orthorhombic Au9 Li1 in Pmmm; r²SCAN; enthalpy of formation -0.12 eV atom⁻¹
Mo2SnSi in R3m; PET-OMat-S (machine-learned potential); enthalpy of formation 0.19 eV atom⁻¹
rhombohedral Al2 S5 Se1 Zn3 in R3; SevenNet-l3i5 (machine-learned potential); enthalpy of formation -0.91 eV atom⁻¹
orthorhombic Cr5 Mn1 in Cmmm; revTPSS (remark: doubtful: it includes the strain energy of another functional's geometry); enthalpy of formation 0.04 eV atom⁻¹
HfPSe in Immm; vdW-DF2 (remark: doubtful: it includes the strain energy of another functional's geometry); enthalpy of formation -0.90 eV atom⁻¹
tetragonal Cu8 Ga4 Mn2 Ti1 Zr1 in I4/mmm; PET-OMat-S (machine-learned potential); enthalpy of formation -0.15 eV atom⁻¹
trigonal C3 N3 Nb2 W4 in P3m1; TM; enthalpy of formation -0.44 eV atom⁻¹
TaMoCo5Rh in P4/mmm; PBEsol; enthalpy of formation -0.21 eV atom⁻¹
rhombohedral Br2 I1 K1 in R-3m; PBEsol; enthalpy of formation -1.09 eV atom⁻¹
tetragonal Hf1 O8 Si2 Ti1 in I-4m2; vdW-DF2; enthalpy of formation -3.15 eV atom⁻¹
trigonal Hf4 S8 Te2 Zr1 in P3m1; HSE06 (remark: doubtful: it includes the strain energy of another functional's geometry); enthalpy of formation -1.58 eV atom⁻¹
rhombohedral Ca1 Ir1 La2 O6 in R-3; vdW-DF-cx (remark: doubtful: it includes the strain energy of another functional's geometry); enthalpy of formation -2.76 eV atom⁻¹
hexagonal C2 In1 Mo3 in P63/mmc; r²SCAN; enthalpy of formation -0.01 eV atom⁻¹
tetragonal Ag1 Ir6 Rh1 in P4/mmm; optB88-vdW; enthalpy of formation 0.20 eV atom⁻¹
tetragonal Ba2 Cd1 N2 in I4/mmm; rSCAN (remark: doubtful: it includes the strain energy of another functional's geometry); enthalpy of formation -0.44 eV atom⁻¹
tetragonal Bi2 La1 in P4/nmm; r²SCAN (remark: doubtful: it includes the strain energy of another functional's geometry); enthalpy of formation -0.75 eV atom⁻¹
cubic F6 Ga1 W1 in F-43m; WC; enthalpy of formation -2.33 eV atom⁻¹
Sm2NiSnO6 in P4/mmm; PBEsol; enthalpy of formation -2.17 eV atom⁻¹
orthorhombic Ba1 Mn1 P2 V1 in F222; MACE-MPA-0 (machine-learned potential) (remark: not the ground state); enthalpy of formation -0.80 eV atom⁻¹
Lu3ScO6 in R-3; r2SCAN-L (remark: doubtful: it includes the strain energy of another functional's geometry); enthalpy of formation -3.76 eV atom⁻¹
hexagonal Fe3 S2 Sn1 in P63/mmc; r2SCAN+rVV10; enthalpy of formation 0.00 eV atom⁻¹
orthorhombic Ag1 Al2 Au6 in Fmmm; MS-B86bl (remark: doubtful: it includes the strain energy of another functional's geometry); enthalpy of formation -0.29 eV atom⁻¹
trigonal Ga4 N1 P2 Sb1 in P3m1; RPA@r2SCAN; enthalpy of formation -0.17 eV atom⁻¹
trigonal S7 Se3 Sn1 Zr4 in P3m1; LDA (remark: doubtful: it includes the strain energy of another functional's geometry); enthalpy of formation -1.36 eV atom⁻¹
monoclinic Bi2 Ni3 Te2 in C2/m; r²SCAN; enthalpy of formation -0.12 eV atom⁻¹
rhombohedral Pb4 Se5 Zn1 in R-3m; HSE06; enthalpy of formation -0.57 eV atom⁻¹
monoclinic Hf2 Te6 Ti1 in C2/m; vdW-DF2 (remark: doubtful: it includes the strain energy of another functional's geometry); enthalpy of formation -0.64 eV atom⁻¹
triclinic C6H6In2F2O4 in P-1; r2SCAN+D3(BJ); enthalpy of formation -0.75 eV atom⁻¹
orthorhombic Al1 Co1 Mo1 Ru1 in Pmmm; LDA; enthalpy of formation -0.17 eV atom⁻¹
MnPtCoAl in F-43m; PBEsol; enthalpy of formation -0.51 eV atom⁻¹
tetragonal Bi2 Rb2 Sc2 Te1 in I4/mmm; optB88-vdW; enthalpy of formation -0.71 eV atom⁻¹
trigonal Pb1 Se1 Te2 Zn2 in P3m1; r²SCAN; enthalpy of formation -0.48 eV atom⁻¹